Calculated properties

one Cl atom filling a single Al vacancy 2.2 Å beneath the Al/Ir-terminated (110) facet of IrAl by RPBE on rescaled rev-vdW-DF2 geometries (remark: the same calculation in rev-vdW-DF2 missed its lab check on pure metals) → energy to replace one aluminum atom with chlorine, referred to gaseous HCl less half a molecule of H₂ and to solid aluminum 6.60 eV, segregation energy relative to the equivalent site 4.4 Å below the surface (negative if this site is favored) -0.97 eV